Within optB88-vdW on rev-vdW-DF2 geometries, an ordered monolayer of the amine C8H19N (R-NH2 → RNH2*, R = octyl) on bare Cu(111) substrate (molecules packed at 4.55 per nm², 1 to a cell) (remark: not checked against measurements) is found to have a ΔE_rxn per molecule (vs uncoated surface + gas, negative if favourable) of -1.46 eV.
An ordered monolayer of the silanetriol C11H26O3Si (O-H* + R-Si(OH)3 → O-Si(OH)2R* + H2O, R = undecyl) on β-phase Si₃N₄(0001) (areal densities: OH 6.0 nm⁻², NH 6.0 nm⁻²) (molecules packed at 4 per nm², 2 to a cell) was studied in optB88-vdW on rev-vdW-DF2 geometries (remark: not checked against measurements; the silanes aren't cross-linked), where its ΔE_rxn per molecule (vs uncoated surface + gas, negative if favourable) equals -1.49 eV.
An ordered monolayer of the alkyne C8H6 (R-C≡CH → RCC* + ½ H2, R = phenyl) on bare W(110) substrate (molecules packed at 3.54 per nm², 1 to a cell) was studied in optB88-vdW on rev-vdW-DF2 geometries (remark: not checked against measurements), where its ΔE_rxn per molecule (vs uncoated surface + gas, negative if favourable) equals -4.00 eV.
An ordered monolayer of the alkyne C20H38 (R-C≡CH → RCC* + ½ H2, R = octadecyl) on bare Mo(110) substrate (molecules packed at 3.58 per nm², 1 to a cell) was studied in r2SCAN+rVV10 on rev-vdW-DF2 geometries (remark: not checked against measurements), where its ΔE_rxn per molecule (vs uncoated surface + gas, negative if favourable) equals -5.19 eV and its φ (uncoated substrate) equals 4.76 eV.
An ordered monolayer of the phosphonic acid C7H9O3P (R-PO(OH)2 → RPO3H* + H*, R = benzyl, H* on a surface anion) on bare wurtzite ZnO(10-10) (molecules packed at 2.98 per nm², 1 to a cell) was studied in optB88-vdW on rev-vdW-DF2 geometries (remark: not checked against measurements), where its ΔE_rxn per molecule (vs uncoated surface + gas, negative if favourable) equals -3.95 eV.
An ordered monolayer of the phosphonic acid C12H27O3P (R-PO(OH)2 → RPO3H* + ½ H2, R = dodecyl) on bare TiN(100) (3.2 molecules per nm², 2 per cell) was studied in BEEF-vdW on rev-vdW-DF2 geometries (remark: not checked against measurements), where its ΔE_rxn per molecule (vs uncoated surface + gas, negative if favourable) equals -3.37 eV and its φ (uncoated substrate) equals 3.14 eV.
Within optB88-vdW on rev-vdW-DF2 geometries, an ordered monolayer of the thiol C10H5F17S (R-SH → RS* + H*, R = 1H,1H,2H,2H-perfluorodecyl, H* on a surface anion) on bare Cu2O(111) (3.23 molecules per nm², 1 per cell) (remark: not checked against measurements; a non-stoichiometric surface may be more stable; includes a rearrangement of the surface) is found to have a ΔE_rxn per molecule (vs uncoated surface + gas, negative if favourable) of -2.96 eV.
An ordered monolayer of the phosphonic acid C8H19O3P (R-PO(OH)2 → RPO3H* + ½ H2, R = octyl) on bare Ag(111) substrate (molecules packed at 4.63 per nm², 1 to a cell) was studied in r2SCAN+rVV10 on rev-vdW-DF2 geometries (remark: not checked against measurements), where its ΔE_rxn per molecule (vs uncoated surface + gas, negative if favourable) equals -1.94 eV and its φ (uncoated substrate) equals 4.53 eV.
An ordered monolayer of the alkyne C12H5F17 (Si-H* + R-C≡CH → Si-CH=CHR*, R = 1H,1H,2H,2H-perfluorodecyl) on (111)-oriented silicon passivated with one hydrogen atom on each topmost atom (molecules packed at 2.61 per nm², 1 to a cell) was studied in r2SCAN+rVV10 on rev-vdW-DF2 geometries (remark: not checked against measurements), where its ΔE_rxn per molecule (vs uncoated surface + gas, negative if favourable) equals -2.76 eV.
An ordered monolayer of the thiol C4H10S (R-SH → RS* + ½ H2, R = butyl) on bare Ru(0001) substrate (molecules packed at 3.97 per nm², 1 to a cell) was studied in r2SCAN+rVV10 on rev-vdW-DF2 geometries (remark: not checked against measurements), where its ΔE_rxn per molecule (vs uncoated surface + gas, negative if favourable) equals -2.57 eV and its φ (uncoated substrate) equals 5.17 eV.
An ordered monolayer of the carboxylic acid C3H6O2 (R-COOH → RCOO* + H*, R = ethyl, H* on a surface anion) on clean (001) surface of monoclinic WO₃ (molecules packed at 3.69 per nm², 2 to a cell) was studied in optB88-vdW on rev-vdW-DF2 geometries (remark: not checked against measurements; protons moved, so the layer isn't quite the equation's product), where its ΔE_rxn per molecule (vs uncoated surface + gas, negative if favourable) equals -1.57 eV.
Within rev-vdW-DF2, an ordered monolayer of the thiol C11H25NS (R-SH → RS* + H*, R = 11-aminoundecyl, H* on a surface anion) on bare α-Al2O3(0001) (3.41 molecules per nm², 2 per cell) (remark: not checked against measurements) is found to have a ΔE_rxn per molecule (vs uncoated surface + gas, negative if favourable) of -2.33 eV and a grafting energy per unit area from the vapour onto the ungrafted surface (negative = favourable) of -7.9 eV/nm².